Computed values

GeS2Se4Sn2, As substitutional on Se (As_{Se}) (site 1 of 4) in a sheet, As doping level: 25% by DFT-r2SCAN (remark: doubtful) => total spin magnetic moment of the cell 0.000 μB, largest on-site spin moment 0.000 μB
HPSr2 (P3m1) by DFT-PBE => calculated direct gap Eg,dir 1.619 eV
Bi2Te3 (R-3m), sheet, 3 layers by DFT-HSE06 => IP 5.16 eV [expt.: Bi2Te3 (R-3m): ionisation energy = 5.3 eV (photoemission threshold)]
Bi5SbSeTe8 (Cm), free-standing 2D crystal, 2L by MACE-MPA-0+D3(BJ) (machine-learned potential) => cleavage energy Ecl 0.47 J m⁻²
NaCl-type sodium hydride by DFT-r2SCAN => length of lattice vector a 4.782 angstrom, ρ 1.457 g/cm³, mean nearest-neighbor separation 2.391 angstrom, shortest nearest-neighbor distance 2.391 angstrom [expt.: a = 4.88 Å (rock salt, X-ray diffraction), density = 1.39 g/cm³ (relative density)]
MoS3Se2TeW2, free-standing 2D crystal by revTPSS (remark: doubtful) => me* 0.64 mₑ
CoGeNiSi (010) surface (P2_1/m), 4.9 Å thick film by RPBE (remark: doubtful: it includes the strain energy of another functional's geometry) => surface energy 1.67 J m⁻²
Ge2SiSn (Pm) by PW91 => DOS within ~0.4 eV of EF 0.069 states/eV per atom
AsAuCa2 (Immm), neutral Au antisite on the Ca site (Au_{Ca}), 32-atom supercell, -3% in-plane biaxial strain, (110)-oriented in the ordered crystal's frame, pure-element reservoirs by DFT-PBEsol => formation enthalpy 2.14 eV
CdMg3O4 (P-43m) by MACE-MPA-0 (machine-learned potential) => formation enthalpy -2.32 eV atom⁻¹
half-Heusler titanium cobalt antimonide, neutral Ti vacancy (V_{Ti}), 24-atom supercell by DFT-r2SCAN (remark: doubtful) => total spin magnetic moment of the cell 2 μB
Al2As2Ga3Sb3 (Cm), neutral Sb antisite on the As site (Sb_{As}), 30-atom cell, chemical potentials of the pure elements by DFT-PBEsol => formation enthalpy 0.43 eV
skippenite (Bi2Se2Te) (R-3m), sheet, 3 layers by HSE06@PBE => IP 5.68 eV
rock salt lanthanum phosphide (001) surface, 12.1 Å thick film by WC (remark: doubtful: it includes the strain energy of another functional's geometry) => surface energy 0.69 J m⁻²
GST (Cm), neutral Sb antisite on the Ge site (Sb_{Ge}) (site 1 of 2), 36-atom cell, chemical potentials of the pure elements by DFT-PBEsol (remark: doubtful: it includes the strain energy of another functional's geometry) => formation enthalpy -0.08 eV
baddeleyite-type hafnium oxide (010) surface, 7.7 Å thick film by DFT-r2SCAN => IP 3.88 eV